## NbW₆Mo [P4/mmm], neutral Mo on the W site (MoW) (site 3 of 3), calculated in a cell of 32 atoms
EV93 results
electronic DOS in a window of about ±0.4 eV centered on the Fermi energy: 0.421 states/eV per atom

## Y₃VPd₁₂ [P4/mmm], neutral interstitial B (Bᵢ), calculated in a cell of 32 atoms
r²SCAN results
electronic DOS in a window of about ±0.4 eV centered on the Fermi energy: 0.350 states/eV per atom
spin polarisation of the electronic states near the Fermi level: 30.07 %
total spin moment ms of the cell: 2.735 Bohr magnetons
highest spin moment of any atom: 1.698 Bohr magnetons

## Ti₆InSb₂ [P6̄2m], Bi atom occupying a Sb lattice site (BiSb), dopant: Bi, 25%
optB88-vdW results
electronic DOS in a window of about ±0.4 eV centered on the Fermi energy: 0.852 states/eV per atom

## RhPt₃Al₄ [R3]
MS0 results
electronic DOS in a window of about ±0.4 eV centered on the Fermi energy: 0.417 states/eV per atom

## Nb10CuRh [C2/m]
r²SCAN results
electronic DOS in a window of about ±0.4 eV centered on the Fermi energy: 0.926 states/eV per atom
GH: 54.37 GPa
Young's modulus (Voigt–Reuss–Hill average): 148.5 GPa
Poisson's ratio νH in the Hill approximation: 0.366
polycrystalline longitudinal sound velocity: 5.384 km s⁻¹
aggregate shear-wave velocity VS: 2.478 km s⁻¹

## Pt9AgCu2 [P4/mmm]
r2SCAN+SOC results
electronic DOS in a window of about ±0.4 eV centered on the Fermi energy: 0.839 states/eV per atom

## La₉Al₃O₂ [P3̄m1]
HSE06 results
electronic DOS in a window of about ±0.4 eV centered on the Fermi energy: 0.649 states/eV per atom

## Nb₂GaN [P6₃/mmc], neutral interstitial Ar (Arᵢ), calculated in a cell of 32 atoms
PBEsol results
electronic DOS in a window of about ±0.4 eV centered on the Fermi energy: 0.478 states/eV per atom

## Zr₂TaWC₄ [P2/m]
r²SCAN results
electronic DOS in a window of about ±0.4 eV centered on the Fermi energy: 0.289 states/eV per atom

## La₄In₂O [I4/mmm], neutral vacancy on the La sublattice (VLa) (next to 2 O), calculated in a cell of 35 atoms
r²SCAN results
electronic DOS in a window of about ±0.4 eV centered on the Fermi energy: 0.783 states/eV per atom

## D022 tantalum trialuminide, Nb atom occupying an Al lattice site (NbAl) (site 1 of 2), 1 out of 27
r²SCAN results
electronic DOS in a window of about ±0.4 eV centered on the Fermi energy: 0.241 states/eV per atom

## FeSi [Pm-3m]
optB88-vdW results
remark: doubtful: the average over energy may be far from the value at the Fermi level itself, and can even change the other way
electronic DOS in a window of about ±0.4 eV centered on the Fermi energy: 0.476 states/eV per atom

## TiV3C2Ge2 [P3m1], neutral V vacancy (site 3 of 3), 32-atom cell
r2SCAN+D3(BJ)-ATM results
electronic DOS in a window of about ±0.4 eV centered on the Fermi energy: 0.517 states/eV per atom

## ZrTi₃W₂Si₄ [Amm2]
r²SCAN results
electronic DOS in a window of about ±0.4 eV centered on the Fermi energy: 0.409 states/eV per atom
E_mix (ref. Ti₂WSi₂ and Zr₂WSi₂, both P4/mbm): 23.56 meV per atom
Poisson's ratio νH in the Hill approximation: 0.232
polycrystalline longitudinal sound velocity: 6.714 km s⁻¹
aggregate shear-wave velocity VS: 3.965 km s⁻¹
Debye temperature (elastic): 526.8 K

## Ca2Ni4CuGe3 [P-4m2], neutral Ni vacancy (site 1 of 3), 30-atom cell
LDA results
electronic DOS in a window of about ±0.4 eV centered on the Fermi energy: 0.609 states/eV per atom

## LiSrZnF₆ [P312], neutral interstitial Li (Liᵢ), calculated in a cell of 27 atoms
r²SCAN results
electronic DOS in a window of about ±0.4 eV centered on the Fermi energy: 0.580 states/eV per atom